Relaxed structures from a DFT study of As on O's site at the threading mixed (a+c) dislocation in ZnO (P63mc)

They can include metastable forms and reference structures, such as a clean host or a free molecule. Learned potentials proposed many of the starting structures, and made any amorphous part.

The defect in the dipole's cell (AsO335Zn336), relaxed in r2SCAN:
672
Lattice="19.4025 -19.5811 2.2742 19.1206 19.5811 -3.3933 0 0 10.4225" pbc="T T T"
O 13.837 12.165 -2.151
O 21.894 9.306 -1.951
O 23.553 12.128 -1.974
O 17.083 12.114 -1.941
O 20.342 12.106 -1.893
Zn 28.361 7.495 -1.777
O 18.92 14.909 -1.76
O 22.147 14.923 -1.786
O 15.632 15.021 -1.822
Zn 13.816 10.235 -1.614
Zn 26.731 10.252 -1.613
O 20.894 17.712 -1.561
Zn 15.413 7.33 -1.493
O 17.701 17.731 -1.529
Zn 26.883 4.757 -1.388
Zn 25.154 7.492 -1.434
Zn 17.019 10.205 -1.382
Zn 23.515 10.261 -1.38
Zn 15.448 13.079 -1.374
Zn 25.185 13.057 -1.393
Zn 18.689 7.414 -1.298
Zn 21.945 7.461 -1.279
Zn 20.278 10.225 -1.305
Zn 21.962 13.037 -1.255
Zn 23.72 4.698 -1.163
Zn 18.715 13.009 -1.244
Zn 28.883 2.116 -1.08
Zn 20.506 4.666 -1.113
Zn 17.318 15.835 -1.091
Zn 20.544 15.824 -1.077
Zn 35.75 0.903 -0.93
Zn 32.548 1.294 -0.948
Zn 22.532 1.912 -0.86
Zn 25.706 1.966 -0.943
Zn 19.344 1.901 -0.837
Zn 19.32 18.63 -0.827
Zn 30.635 -0.48 -0.75
O 32.913 4.772 -0.673
Zn 24.465 -0.867 -0.57
Zn 27.54 -0.709 -0.567
O 8.454 1.931 -0.506
O 11.652 1.875 -0.531
Zn 34.601 3.761 -0.422
O 7.22 4.693 -0.277
Zn 26.487 -3.64 -0.211
Zn 13.009 0.548 -0.22
O 10.552 4.607 -0.117
O 9.028 7.453 -0.075
Zn 6.851 0.924 0.028
Zn 10.03 0.866 0.006
O 29.876 4.774 0.011
Zn 17.024 -3.75 0.139
Zn 3.654 0.913 0.059
O 10.698 10.278 0.079
O 12.307 7.357 0.189
O 28.264 7.535 0.188
Zn 5.585 3.725 0.261
Zn 8.834 3.7 0.318
Zn 31.578 3.997 0.418
O 13.957 4.384 0.358
Zn 7.357 6.525 0.443
O 13.888 10.246 0.38
O 26.662 10.295 0.355
As 31.293 -4.065 0.53
Zn 12.127 3.554 0.521
O 15.476 7.332 0.505
O 25.117 7.488 0.534
Zn 31.573 -6.469 0.604
O 12.345 -4.731 0.637
O 26.852 4.709 0.579
Zn 10.593 6.444 0.617
Zn 29.939 6.637 0.608
O 17.061 10.216 0.606
O 23.483 10.284 0.593
O 15.535 13.099 0.618
O 25.125 13.113 0.58
Zn 15.578 -6.579 0.681
O 18.719 7.397 0.687
O 21.947 7.445 0.696
O 20.282 10.24 0.675
O 18.733 13.051 0.74
O 21.938 13.08 0.722
O 10.743 -7.491 0.8
O 33.949 -1.628 0.784
O 17.249 4.534 0.776
O 23.74 4.646 0.811
Zn 12.235 9.24 0.828
Zn 28.334 9.385 0.81
O 28.971 1.967 0.898
O 20.529 4.618 0.871
O 17.33 15.889 0.898
O 20.523 15.884 0.905
Zn 14.046 -3.921 1.04
O 32.573 1.367 1.025
O 25.791 1.849 1.038
Zn 13.828 6.298 0.953
O 35.784 1.047 1.052
O 19.373 1.823 1.148
O 22.579 1.844 1.121
Zn 28.49 3.845 1.134
Zn 26.774 6.6 1.07
Zn 15.424 9.218 1.116
Zn 25.125 9.352 1.129
Zn 13.884 12.095 1.057
O 19.267 18.691 1.149
O 7.59 -7.468 1.19
Zn 12.424 -6.593 1.219
O 9.297 -4.694 1.214
Zn 33.563 -3.493 1.221
O 30.634 -0.584 1.184
O 16.164 1.705 1.176
Zn 17.085 6.449 1.268
Zn 23.58 6.539 1.314
Zn 18.668 9.281 1.279
Zn 21.914 9.321 1.285
Zn 17.103 12.073 1.275
Zn 20.352 12.092 1.338
Zn 23.572 12.126 1.265
Zn 10.819 -9.342 1.399
O 24.545 -0.959 1.408
O 27.731 -0.946 1.383
Zn 15.581 3.609 1.357
Zn 25.366 3.743 1.449
Zn 20.349 6.516 1.377
Zn 15.712 14.893 1.411
O 6.204 -4.64 1.485
O 11.328 -1.957 1.516
O 14.92 -1.392 1.544
O 18.119 -1.029 1.542
O 21.34 -0.965 1.466
Zn 35.6 -0.855 1.509
Zn 18.9 3.716 1.548
O 34.525 3.891 1.533
Zn 18.931 14.873 1.472
Zn 22.146 14.899 1.45
Zn 32.515 -0.607 1.596
Zn 22.158 3.733 1.56
Zn 9.251 -6.579 1.706
O 23.368 -3.75 1.749
O 8.169 -1.83 1.667
O 12.967 0.574 1.735
Zn 27.463 1.011 1.736
Zn 17.686 17.668 1.71
Zn 20.877 17.675 1.675
Zn 10.947 -3.846 1.765
O 20.139 -3.763 1.841
O 26.681 -3.76 1.779
O 4.973 -1.839 1.775
Zn 24.207 0.953 1.817
Zn 30.703 1.544 1.767
Zn 34.23 1.978 1.839
Zn 17.821 0.897 1.915
Zn 20.992 0.943 1.873
O 23.358 -14.885 1.974
O 21.914 -6.547 2.013
O 25.163 -6.536 1.969
O 10.05 0.944 1.977
O 3.681 0.957 2.038
O 6.881 0.976 2.006
O 20.141 -14.888 2.058
O 21.904 -12.113 2.119
O 25.15 -12.099 2.086
O 23.576 -9.323 2.091
O 26.843 -9.304 2.135
O 28.461 -6.478 2.105
O 16.968 -3.889 2.098
O 30.237 -3.766 2.114
Zn 7.828 -3.719 2.099
Zn 26.157 -1.847 2.124
Zn 29.431 -1.774 2.07
Zn 14.851 0.618 2.099
O 20.346 -9.341 2.206
O 18.698 -6.595 2.217
Zn 22.958 -1.85 2.173
O 5.61 3.773 2.243
O 16.984 -14.828 2.264
O 18.695 -12.091 2.296
Zn 4.64 -3.725 2.255
Zn 19.763 -1.863 2.251
Zn 13.048 -1.466 2.337
O 31.378 3.688 2.266
O 8.877 3.77 2.306
Zn 19.853 -18.692 2.392
Zn 25.003 -4.63 2.443
Zn 16.585 -1.979 2.361
Zn 9.829 -0.981 2.351
Zn 6.596 -0.926 2.447
O 7.379 6.564 2.424
O 17.118 -9.33 2.485
Zn 21.774 -4.645 2.498
Zn 3.384 -0.938 2.514
O 12.21 3.662 2.524
Zn 21.77 -15.877 2.57
O 15.489 -12.075 2.631
O 15.491 -6.548 2.645
Zn 28.344 -4.572 2.558
Zn 33.051 4.662 2.585
O 10.636 6.487 2.604
O 29.853 6.543 2.574
Zn 18.587 -15.896 2.694
Zn 23.537 -13.057 2.687
Zn 25.204 -10.236 2.726
Zn 23.549 -7.438 2.656
Zn 26.792 -7.405 2.671
O 31.733 -6.434 2.676
Zn 18.635 -4.696 2.693
Zn 11.734 1.728 2.689
Zn 5.29 1.878 2.727
Zn 8.496 1.864 2.727
Zn 20.328 -13.071 2.788
Zn 21.987 -10.262 2.771
Zn 28.429 -10.258 2.843
Zn 20.358 -7.468 2.784
Zn 2.092 1.86 2.769
O 12.281 9.257 2.824
O 28.261 9.326 2.776
O 13.92 -9.307 2.905
Zn 30.026 -7.415 2.944
O 13.847 -3.669 2.895
Zn 7.238 4.662 2.949
Zn 17.157 -13.035 3.04
Zn 18.786 -10.251 2.966
O 13.883 6.305 2.956
O 26.699 6.524 3.038
O 12.312 -12.047 3.104
Zn 17.169 -7.466 3.085
O 28.36 3.7 3.104
Zn 10.535 4.562 3.095
Zn 8.999 7.442 3.143
O 15.454 9.222 3.112
O 25.081 9.317 3.098
O 13.898 12.147 3.057
O 12.333 -6.508 3.187
Zn 15.505 -4.66 3.191
O 33.543 -3.575 3.202
Zn 30.037 4.717 3.249
O 23.557 12.125 3.237
Zn 15.597 -10.24 3.315
O 17.115 6.418 3.256
O 23.537 6.486 3.286
O 18.679 9.27 3.262
O 21.899 9.299 3.26
Zn 10.64 10.26 3.297
O 17.112 12.095 3.267
O 20.353 12.101 3.318
O 10.733 -9.28 3.366
Zn 31.853 -4.588 3.36
O 15.646 3.532 3.363
O 25.287 3.663 3.418
O 20.342 6.475 3.356
Zn 12.242 7.342 3.397
Zn 28.358 7.492 3.433
O 22.149 14.922 3.428
O 15.669 14.959 3.404
Zn 13.994 -12.984 3.472
O 35.526 -0.829 3.481
O 18.906 3.65 3.536
O 22.121 3.662 3.539
Zn 13.842 4.381 3.539
O 18.924 14.907 3.458
Zn 14.007 -7.465 3.553
O 32.468 -0.592 3.559
Zn 13.825 10.227 3.618
Zn 26.731 10.25 3.598
O 9.164 -6.506 3.673
O 10.806 -3.71 3.728
O 27.361 0.927 3.71
O 30.619 1.338 3.725
Zn 15.415 7.323 3.722
O 17.677 17.715 3.693
O 20.886 17.711 3.656
Zn 12.41 -10.21 3.767
O 24.135 0.866 3.795
O 34.23 2.093 3.815
Zn 26.887 4.743 3.822
Zn 25.156 7.485 3.777
Zn 17.031 10.191 3.832
Zn 23.519 10.258 3.832
Zn 25.188 13.055 3.819
Zn 12.515 -4.676 3.887
O 17.778 0.824 3.89
O 20.944 0.863 3.85
Zn 18.695 7.406 3.915
Zn 21.951 7.453 3.932
Zn 20.284 10.221 3.908
Zn 15.485 13.033 3.871
Zn 10.843 -7.449 4.047
Zn 33.889 -1.78 4.019
Zn 17.21 4.587 3.987
Zn 23.732 4.683 4.044
Zn 18.73 13.004 3.97
Zn 21.969 13.035 3.958
O 7.738 -3.638 4.07
O 22.903 -1.926 4.148
O 26.094 -1.923 4.093
O 29.307 -1.907 4.063
O 14.771 0.565 4.058
Zn 20.512 4.659 4.098
Zn 17.318 15.819 4.149
Zn 20.547 15.822 4.14
O 4.585 -3.66 4.231
O 19.707 -1.94 4.227
Zn 28.894 2.1 4.155
O 16.584 -2.11 4.336
O 12.959 -1.332 4.3
O 9.736 -0.888 4.337
Zn 35.773 0.945 4.294
Zn 32.541 1.294 4.282
Zn 22.548 1.899 4.348
Zn 25.738 1.923 4.252
O 19.875 -18.633 4.372
Zn 7.636 -7.458 4.436
O 24.943 -4.682 4.422
O 6.521 -0.851 4.427
Zn 30.666 -0.552 4.374
Zn 16.148 1.842 4.387
Zn 19.35 1.896 4.374
Zn 19.301 18.624 4.382
O 21.78 -15.83 4.548
Zn 9.334 -4.725 4.463
O 21.7 -4.696 4.471
O 3.326 -0.874 4.492
Zn 27.666 -0.833 4.536
O 32.923 4.796 4.535
O 23.515 -7.454 4.633
O 28.302 -4.604 4.569
Zn 24.504 -0.887 4.645
O 18.578 -15.815 4.668
O 23.537 -13.023 4.663
O 21.957 -10.248 4.744
O 25.202 -10.223 4.706
O 26.786 -7.423 4.662
O 18.531 -4.761 4.659
Zn 6.207 -4.662 4.727
Zn 21.312 -0.894 4.693
O 2.04 1.912 4.745
O 5.245 1.932 4.704
O 8.458 1.931 4.705
O 11.655 1.876 4.68
O 20.306 -13.031 4.761
O 28.457 -10.239 4.83
O 20.291 -7.487 4.752
Zn 11.249 -2.083 4.759
Zn 14.89 -1.312 4.776
Zn 18.101 -0.918 4.765
Zn 34.599 3.772 4.785
O 18.728 -10.244 4.934
O 30.068 -7.418 4.943
Zn 26.553 -3.664 4.934
Zn 8.135 -1.884 4.899
O 7.222 4.691 4.933
O 17.101 -12.993 5.004
Zn 23.322 -3.689 4.963
Zn 4.949 -1.876 5.008
Zn 13.011 0.547 4.991
Zn 18.313 -17.708 5.136
O 17.071 -7.506 5.052
O 15.342 -4.771 5.145
Zn 20.131 -3.683 5.072
O 10.553 4.607 5.094
O 9.026 7.449 5.133
Zn 23.401 -14.914 5.208
Zn 21.912 -6.494 5.248
Zn 25.131 -6.489 5.205
Zn 29.838 -3.531 5.206
Zn 6.856 0.923 5.24
Zn 10.034 0.866 5.217
O 29.86 4.799 5.211
Zn 20.212 -14.918 5.297
Zn 25.155 -12.103 5.316
O 15.51 -10.262 5.28
Zn 23.579 -9.299 5.323
Zn 28.376 -6.472 5.311
Zn 17.028 -3.752 5.348
Zn 3.662 0.914 5.271
O 10.686 10.276 5.288
O 13.89 -13.032 5.435
Zn 21.942 -12.115 5.358
Zn 20.381 -9.317 5.447
Zn 26.811 -9.288 5.355
O 31.68 -4.434 5.356
O 12.306 7.365 5.399
O 28.259 7.547 5.398
Zn 17.078 -14.881 5.511
Zn 18.763 -12.105 5.541
O 13.896 -7.515 5.516
Zn 18.734 -6.54 5.461
Zn 5.588 3.725 5.472
Zn 8.836 3.7 5.529
Zn 31.573 4.058 5.619
O 13.956 4.391 5.569
O 13.858 10.296 5.61
O 26.657 10.302 5.566
O 12.318 -10.259 5.731
Zn 17.184 -9.339 5.729
Zn 31.62 -6.485 5.712
Zn 12.128 3.556 5.732
Zn 7.357 6.521 5.654
O 15.468 7.352 5.719
O 25.111 7.496 5.744
O 12.347 -4.731 5.848
O 26.846 4.726 5.787
Zn 10.594 6.445 5.828
Zn 29.934 6.657 5.822
O 17.047 10.235 5.819
O 23.476 10.29 5.805
O 25.118 13.116 5.792
Zn 15.577 -12.121 5.874
Zn 15.579 -6.578 5.891
O 18.712 7.408 5.9
O 21.939 7.455 5.907
O 20.272 10.249 5.887
O 15.477 13.114 5.857
O 21.925 13.084 5.935
O 10.744 -7.491 6.011
O 33.863 -1.72 6.011
O 17.244 4.544 5.987
O 23.726 4.662 6.016
Zn 12.226 9.247 6.042
Zn 28.331 9.396 6.023
O 18.708 13.057 5.952
O 28.969 1.993 6.126
O 20.522 4.627 6.082
O 17.235 15.877 6.13
O 20.486 15.881 6.121
Zn 14.006 -9.352 6.15
Zn 14.048 -3.921 6.25
Zn 33.477 -3.626 6.204
O 25.753 1.886 6.231
Zn 13.826 6.306 6.165
O 30.646 -0.546 6.315
O 35.78 1.002 6.275
O 32.594 1.348 6.253
O 22.564 1.855 6.329
Zn 28.489 3.873 6.348
Zn 26.77 6.613 6.281
Zn 15.402 9.247 6.322
Zn 25.12 9.36 6.34
Zn 13.78 12.176 6.266
Zn 12.416 -12.102 6.351
O 7.591 -7.47 6.401
Zn 12.424 -6.593 6.43
O 9.298 -4.695 6.426
O 16.159 1.709 6.386
O 19.364 1.829 6.358
O 19.234 18.683 6.359
O 27.597 -0.852 6.495
Zn 17.076 6.461 6.477
Zn 23.573 6.551 6.524
Zn 18.654 9.294 6.49
Zn 21.905 9.329 6.496
Zn 17.064 12.097 6.492
Zn 20.333 12.103 6.55
Zn 23.563 12.133 6.477
Zn 10.817 -9.343 6.609
O 24.505 -0.938 6.621
Zn 15.579 3.613 6.568
Zn 20.342 6.524 6.587
Zn 15.531 14.949 6.593
O 6.205 -4.641 6.697
O 11.327 -1.958 6.728
O 21.318 -0.958 6.674
Zn 35.539 -0.908 6.715
Zn 25.352 3.769 6.653
O 34.53 3.888 6.741
Zn 18.874 14.884 6.679
Zn 22.122 14.905 6.66
O 14.917 -1.391 6.754
O 18.11 -1.025 6.752
Zn 32.493 -0.612 6.838
Zn 18.894 3.722 6.757
Zn 22.15 3.743 6.77
Zn 9.252 -6.579 6.918
O 23.316 -3.745 6.947
O 26.52 -3.717 6.92
O 8.168 -1.831 6.879
O 12.965 0.574 6.946
Zn 27.413 1.069 6.926
Zn 17.639 17.668 6.912
Zn 20.854 17.677 6.882
Zn 10.948 -3.847 6.976
O 20.12 -3.76 7.049
O 4.97 -1.839 6.988
Zn 24.19 0.97 7.026
Zn 30.72 1.581 6.969
Zn 34.246 1.975 7.047
O 18.256 -17.651 7.111
Zn 17.816 0.9 7.125
Zn 20.982 0.948 7.082
O 23.361 -14.886 7.184
O 21.905 -6.548 7.225
O 25.151 -6.534 7.19
Zn 29.283 -1.529 7.172
O 10.049 0.943 7.188
O 6.88 0.975 7.218
O 20.149 -14.882 7.269
O 21.906 -12.113 7.33
O 25.148 -12.108 7.296
O 23.573 -9.327 7.3
O 26.828 -9.325 7.341
O 28.408 -6.538 7.303
O 16.96 -3.887 7.309
Zn 7.829 -3.72 7.311
O 29.773 -3.587 7.288
Zn 26.117 -1.811 7.347
Zn 14.849 0.62 7.31
O 3.678 0.955 7.251
O 20.345 -9.342 7.417
O 18.695 -6.594 7.428
Zn 22.93 -1.848 7.377
O 16.988 -14.824 7.476
O 18.697 -12.089 7.507
Zn 4.642 -3.726 7.468
Zn 19.75 -1.861 7.462
Zn 13.046 -1.467 7.549
O 31.377 3.701 7.453
O 5.608 3.772 7.455
O 8.876 3.768 7.518
Zn 19.865 -18.685 7.604
Zn 28.052 -4.659 7.644
Zn 16.579 -1.978 7.573
Zn 9.829 -0.982 7.563
O 7.375 6.56 7.635
O 17.119 -9.327 7.695
O 31.639 -6.383 7.72
Zn 21.743 -4.648 7.713
Zn 24.92 -4.629 7.665
Zn 3.378 -0.939 7.726
Zn 6.594 -0.927 7.659
O 12.21 3.66 7.735
Zn 21.774 -15.876 7.782
O 15.493 -12.066 7.839
Zn 31.503 -4.44 7.812
Zn 33.059 4.654 7.8
O 10.635 6.483 7.815
O 29.856 6.546 7.787
Zn 18.596 -15.881 7.911
Zn 23.535 -13.061 7.9
Zn 25.192 -10.25 7.942
Zn 23.534 -7.445 7.866
Zn 26.751 -7.446 7.916
O 15.489 -6.546 7.856
Zn 18.623 -4.697 7.907
Zn 11.733 1.727 7.9
Zn 5.288 1.877 7.938
Zn 8.495 1.862 7.939
Zn 20.33 -13.067 8.001
Zn 21.984 -10.263 7.983
Zn 20.351 -7.471 7.996
Zn 2.088 1.856 7.981
O 12.273 9.249 8.036
O 28.261 9.329 7.989
Zn 28.422 -10.264 8.054
O 13.92 -9.303 8.116
O 13.843 -3.666 8.106
Zn 17.157 -13.03 8.25
Zn 18.784 -10.25 8.178
Zn 29.991 -7.417 8.162
O 33.274 -3.643 8.243
Zn 7.236 4.659 8.161
O 13.883 6.305 8.167
O 26.697 6.536 8.249
O 12.313 -12.04 8.316
Zn 17.166 -7.465 8.297
O 28.361 3.73 8.313
Zn 10.535 4.558 8.307
O 15.449 9.229 8.316
O 25.079 9.323 8.309
O 12.331 -6.505 8.398
Zn 15.5 -4.659 8.404
Zn 8.996 7.434 8.357
Zn 15.598 -10.234 8.527
Zn 30.05 4.721 8.47
O 17.113 6.422 8.466
O 23.532 6.497 8.497
O 18.67 9.28 8.473
Zn 10.627 10.25 8.505
O 10.731 -9.275 8.576
O 15.646 3.534 8.574
O 25.276 3.691 8.626
O 20.337 6.482 8.567
Zn 12.24 7.338 8.61
Zn 14 -12.964 8.688
O 35.443 -0.878 8.683
O 18.903 3.654 8.746
Zn 14.005 -7.462 8.764
O 32.41 -0.609 8.795
O 22.115 3.672 8.751
Zn 13.842 4.381 8.751
O 9.16 -6.503 8.885
O 10.802 -3.708 8.94
O 27.313 0.994 8.911
O 30.63 1.391 8.937
Zn 12.409 -10.202 8.978
O 24.121 0.887 9.008
O 34.235 2.087 9.021
Zn 12.512 -4.673 9.099
O 29.136 -1.541 9.111
O 17.775 0.826 9.101
O 20.936 0.868 9.062
Zn 33.787 -1.863 9.218
Zn 17.208 4.592 9.198
Zn 10.84 -7.444 9.259
O 7.731 -3.637 9.282
O 26.067 -1.898 9.328
O 14.769 0.566 9.27
O 4.57 -3.66 9.444
O 19.699 -1.939 9.44
O 22.882 -1.922 9.357
Zn 29.592 -3.35 9.486
O 16.581 -2.109 9.548
O 12.957 -1.331 9.511
O 9.732 -0.888 9.548
O 19.871 -18.64 9.585
Zn 7.63 -7.452 9.649
O 24.907 -4.671 9.648
O 6.513 -0.851 9.638
Zn 16.145 1.844 9.599
Zn 9.329 -4.721 9.675
O 21.686 -4.698 9.687
O 28.114 -4.607 9.657
O 3.31 -0.876 9.704
O 21.778 -15.833 9.761
O 23.513 -7.455 9.843
O 18.576 -15.829 9.885
O 23.536 -13.023 9.877
O 25.203 -10.221 9.922
O 26.797 -7.415 9.898
O 18.526 -4.762 9.872
Zn 6.197 -4.658 9.938
Zn 21.297 -0.886 9.908
O 5.239 1.932 9.916
O 20.304 -13.035 9.974
O 28.447 -10.253 10.039
O 21.957 -10.249 9.956
O 20.289 -7.488 9.964
Zn 11.246 -2.082 9.971
Zn 14.887 -1.31 9.988
Zn 18.094 -0.915 9.978
O 2.029 1.909 9.957
O 18.727 -10.246 10.146
Zn 8.129 -1.882 10.11
O 17.101 -12.995 10.214
O 30.047 -7.446 10.153
Zn 23.293 -3.677 10.19
Zn 4.938 -1.874 10.218
O 17.07 -7.508 10.264
Zn 20.12 -3.68 10.287
Zn 18.305 -17.725 10.351
Zn 23.4 -14.914 10.42
Zn 25.13 -6.486 10.41
O 15.34 -4.771 10.358
Zn 20.209 -14.923 10.51
Zn 25.155 -12.102 10.529
O 15.51 -10.265 10.492
Zn 23.579 -9.299 10.538
Zn 21.912 -6.496 10.461
Zn 28.393 -6.405 10.524
O 13.892 -13.037 10.649
Zn 21.94 -12.116 10.57
Zn 26.815 -9.283 10.572
Zn 17.08 -14.883 10.723
Zn 20.381 -9.319 10.66
O 13.896 -7.515 10.728
Zn 18.733 -6.541 10.674
Zn 18.763 -12.106 10.753
O 12.319 -10.259 10.942
Zn 17.184 -9.34 10.941
Zn 15.579 -12.124 11.089
Zn 14.007 -9.352 11.362
Zn 12.42 -12.101 11.562
O 18.235 -17.671 12.324
